Calculated properties

Crystal, Space group, Case, Functional, Remark, Result, measured
Ag₂S₃, "Fdd2, no. 43", "(1 0 0) facet, 12.0 Å film", HSE06, -, electron affinity 4.11 eV, -
MnPdO₄, "P2₁/c, no. 14", "neutral vacancy on the palladium sublattice (VPd), 36-atom cell, from the pure elements", PBEsol, doubtful: it relaxed to a cell whose proportions differ from the given one's by over 8%, formation energy E_f 3.36 eV, -
SrNiSi₃, "I4mm, no. 107", "(1 0 0) facet, 8.3 Å film", PBEsol, doubtful, average DOS within approximately ±0.2 eV of the Fermi level 0.428 states/eV per atom, -
Ta2Ru, I4/mmm, "(001) surface, 19.3 Å film", HISS+SOC, doubtful: it includes the strain energy of another functional's geometry, surface energy σ 4.44 J m-2, -
BaPtAs₂O₈, "C2/m, no. 12", "neutral vacancy on the oxygen sublattice (VO) (site 3 of 3), 36-atom cell, from the pure elements", HSE06, -, formation energy E_f 2.32 eV, -
IrRhZn₄Si₂, -, "(11-20) slab, about 8 Å thick", PBEsol, -, work function Φ 4.88 eV, -
YCu₂Ga₂, "I4/mmm, no. 139", "neutral vacancy on the yttrium sublattice (VY), 25-atom cell, from the pure elements", PET-OMat-S (machine-learned potential), -, formation energy E_f 3.61 eV, -
CsHg2InSe4, I222, "(100) surface, 13.7 Å film", HSE06, -, calculated Eg^dir 2.677 eV, -
Mo₂O₃ (dimolybdenum trioxide), "R-3c, no. 167", -, PBEsol, -, enthalpy of formation -1.85 eV per atom, -
Na₄AgI₅, "R-3m, no. 166", "neutral vacancy on the iodine sublattice (VI) (site 1 of 3), 30-atom cell", r²SCAN, -, total spin moment ms of the cell 1 Bohr magnetons; maximum local spin moment 0.031 Bohr magnetons, -
In₇P₆As, "Imm2, no. 44", "silicon replacing indium (SiIn) (site 3 of 4), 1 in 14", r²SCAN+D3(BJ)-ATM+SOC, -, calculated widest DOS gap near the Fermi level EF 0.865 eV; calculated electronic gap between occupied and empty levels 0.000 eV, -
Al₃In₃P₂As₃Sb, "Pmm2, no. 25", -, r²SCAN, -, enthalpy of formation -0.44 eV per atom, -
SrTa₃O₆, "R3m, no. 160", "tungsten replacing tantalum (WTa), 1 in 15", PBEsol, -, average DOS within approximately ±0.4 eV of the Fermi level 0.395 states/eV per atom, -
Y₂SnTe₄, "C2/m, no. 12", -, PBEsol, -, lowest q = 0 optical phonon frequency ν_opt (minus sign if imaginary) 54.65 cm-1, -
Mg₅Sb, "Cmmm, no. 65", "manganese replacing magnesium (MnMg) (site 2 of 3), 1 in 30", r²SCAN, -, average DOS within approximately ±0.4 eV of the Fermi level 0.376 states/eV per atom; spin polarization P close to the Fermi level -1.54 %; total spin moment ms of the cell 3.964 Bohr magnetons; maximum local spin moment 4.278 Bohr magnetons, -
ScSe (scandium monoselenide), "P6₃/mmc, no. 194", "neutral vacancy on the selenium sublattice (VSe) (site 1 of 2), 32-atom cell", optB88-vdW, -, average DOS within approximately ±0.4 eV of the Fermi level 0.610 states/eV per atom, -
Ba₂SrTiAl₂O₉, "P-3m1, no. 164", -, MACE-MPA-0 (machine-learned potential), -, θD^el 547.2 K, -
FeRh₂Ge, "I4/mmm, no. 139", "(1 0 0) facet, 4.0 Å film", MACE-MPA-0 (machine-learned potential), -, surface energy σ 1.58 J m-2, -
Cd₄Hg₂S₃Se₃, "Pmm2, no. 25", "neutral vacancy on the cadmium sublattice (VCd) (site 4 of 4), 24-atom cell, from the pure elements", SOGGA11, -, formation energy E_f 3.65 eV, -
HgInPSe, "R3m, no. 160", -, HSE06, -, calculated Eg^dir 0.593 eV; directional harmonic mean hole mass ⟨1/mh*⟩⁻¹ 0.151 m0, -
Ta₃W₅C₃N₅, "Pm, no. 6", "neutral vacancy on the nitrogen sublattice (VN) (site 4 of 5), 32-atom cell", r²SCAN, -, average DOS within approximately ±0.4 eV of the Fermi level 0.379 states/eV per atom, -
HfZr₇Fe₂Ni₂As₄, "Cm, no. 8", -, PET-OMat-S (machine-learned potential), -, bulk elastic modulus 134 GPa, -
brannerite (UTi₂O₆), -, "scandium replacing titanium (ScTi), 1 in 8", r²SCAN, doubtful, average DOS within approximately ±0.4 eV of the Fermi level 0.253 states/eV per atom; spin polarization P close to the Fermi level 75.48 %, -
rutile TiO2, P42/mnm, -, GAM, -, calculated energy band gap 1.76 eV, "band gap = 3.0 eV (rutile, bulk)"